Calculated properties

Q: What does HSE06 on r2SCAN geometries give for AlSb (F-43m) with Sn on 6.25% of the Al sites (1.1×10²¹ cm⁻³) (periodic array of neutral dopants, at the undoped r2SCAN+rVV10 lattice, no spin-orbit coupling) (remark: not checked against measurements; its carriers are neither clearly free nor bound)?
A: The L-valley offset from the conduction band edge in the undoped material is 0.191 eV and the Γ-valley offset from the conduction band edge in the undoped material is 0.524 eV.

Q: What does TASK on r2SCAN geometries give for SiGe (space group F-43m) doped with 7.3×10²⁰ cm⁻³ Zn occupying 3.12% of the Ge sublattice (ordered alloy, periodic dopants in charge state q = 0, undoped lattice parameters from r2SCAN, w/o SOC) (remark: not checked against measurements)?
A: The L-valley offset from the conduction band edge in the undoped material is 0.541 eV and the change in L-valley energy upon doping, measured from the conduction band edge is 0.012 eV.

Q: What does HSE06 on r2SCAN geometries give for ZnTe (space group F-43m) doped with P to 1.1×10²¹ cm⁻³ (6.25% substitution of Te) (periodic doping, neutral charge state, lattice vectors held at pristine r2SCAN+rVV10 values, SOC off) (remark: not checked against measurements)?
A: The L-valley offset from the conduction band edge in the undoped material is 0.398 eV and the change in L-valley energy upon doping, measured from the conduction band edge is 0.042 eV.